Simulation summary

## TaN in P-62m, at 300 K
r2SCAN results
median phonon group velocity (heat-carrying modes, minimum-κ direction): 1.6 km/s
median heat-carrier lifetime in the least thermally conductive direction: 140 ps

## monoclinic ordered SnSe0.5S1.5 in Cm
r²SCAN+rVV10 results
averaged Sn self-IFC: 174 N/m
averaged Se self-IFC: 121 N/m
averaged S self-IFC: 119 N/m

## orthorhombic Sr3GeS4 in Pmn21, conduction electrons
r²SCAN + SOC results
Seebeck coefficient (1e+18 cm⁻³ doping, 900 K): -631 uV/K
Seebeck coefficient (1e+19 cm⁻³ doping, 900 K): -433 uV/K
Seebeck coefficient (1e+20 cm⁻³ doping, 900 K): -242 uV/K
Seebeck coefficient (1e+21 cm⁻³ doping, 900 K): -109 uV/K

## triclinic C2H4CuN8O2 in P-1
HSE06 results
high-frequency dielectric constant: 2.91
refraction index: 1.71
birefringence: 0.327
reflectance R (hν < E_g): 0.068
electronic part of the polarisability (α_el): 14.8 Å³ per formula unit